First-principles data

Crystal & Space group & System & Method & Remark & Result \\
\hline
NbWSe$_4$ & P$\bar{6}$m2 & neutral Cu interstitial defect, under -2.4% of biaxial strain in the (0001) plane, 24-atom cell, from the pure elements & DFT (LDA) & doubtful: it includes the strain energy of another functional's geometry & formation enthalpy 0.24 eV \\
(010) TiPtSi$_2$ surface & Pmc2$_1$ & 18.7 Å film & DFT (LDA) & - & electronic DOS in a window of about ±0.2 eV centered on the Fermi energy 0.573 states/eV per atom \\
(001) PtPdGeSi surface & P2$_1$/m & 6.1 Å film & DFT-PBEsol & - & vacuum work function 4.48 eV \\
Ni$_2$H & R$\bar{3}$m & - & DFT-PBE & - & atomic volume 7.9 Å3/atom \\
La3Al3N2O6 & Cm & neutral Al vacancy (4-fold site), 28-atom cell & DFT (LDA) & - & net spin magnetization integrated over the cell 3 μB; largest local spin magnetic moment μ$_{spin}$ 0.784 μB \\
NaScSTe & R3m & - & DFT-PBEsol & - & B$_0$ 45 GPa \\
Li2VAlO4 & Pmmn & (100) surface, 10.1 Å film & r2SCAN+D3(BJ)-ATM & - & largest local spin magnetic moment μ$_{spin}$ 1.454 μB \\
As$_2$Sb$_2$Se$_3$Te$_3$ & Cm & atomically thin sheet, 1 layer & PET-OMAD-S (machine-learned potential) & doubtful: it includes the strain energy of another functional's geometry & formation energy per atom -0.01 eV per atom \\
Ba$_2$TiTaO$_6$ & Cmmm & - & DFT-PBE & - & electronic DOS in a window of about ±0.4 eV centered on the Fermi energy 0.217 states/eV per atom \\
HfZr3O8 & Pmm2 & Nb substituting for Zr (site 1 of 2), 1 in 6 & DFT-PBE & - & net spin magnetization integrated over the cell 1 μB; largest local spin magnetic moment μ$_{spin}$ 0.445 μB \\
CdZnSeTe & R3m & - & DFT-PBE & - & atomic volume 29.4 Å3/atom \\
MgZn$_4$CdO$_6$ & P3m1 & - & MACE-MPA-0 (machine-learned potential) & - & B$_0$ 116 GPa \\